terbium metaborate (TbB3O6) in #60 by r2SCAN (on a learned potential's structures, which DFT didn't relax again where its forces were small, with any size correction from that potential's own relaxations) => lowest energy barrier for long-range migration of interstitial Cu 0.314 eV
(11-1) ordered GeSe0.2S0.8 surface in #12 by r2SCAN+rVV10 => ionization potential 4.6 eV
Sr2Rh2Zn in #71 by RPA on RPBE's orbitals, for r2SCAN's lowest face => E_surf (RPA) 0.88 J m-2
TaNb6Sb in #200 by GGA-PBEsol => average energy of a set of vacancies 3.30 eV
SrSi7N10 in #7 by PBE0 => E_form -1.2 eV atom⁻¹
(100) CaTi3N4 surface in #139 by r2SCAN meta-GGA (remark: on (100), C next to Ti, H to Ca, N and Ti) => r2SCAN activation energy for dissociation of adsorbed CH4 1.07 eV, energy barrier for dissociating gaseous CH4 on the surface (r²SCAN) 0.937 eV, ETS(CH4 dissociation, r²SCAN) 0.94 eV
(110) Sc4Mg3Cu surface in #123 by GGA-PBEsol => γ_surf 1.2 J m-2
lithium aluminum telluride (LiAlTe2) in #33 by the study of doping limits (r2SCAN, against HSE06's band edges) => CBM energy minus n-type Fermi-level pinning energy 0.85 eV, EF − EV at the p-type doping limit 0.35 eV, larger of the n-type and p-type doping limits 0.85 eV
Cu2CdSiS4 in Pmn21 by HSE06 with spin-orbit coupling where it matters, at 300 K => HSE06 hole DOS mass 1.20 m0
K3Ca2BiO6 in #12 by r2SCAN meta-GGA => mean atomic volume 16 Å³/atom
Sc2BiO in #129 by r2SCAN+rVV10, for its lowest face => surface energy γ 0.72 J m-2, electron work function 3.28 eV
Y11RhF36 in P1 by PBE0 => mean atomic volume 12 Å³/atom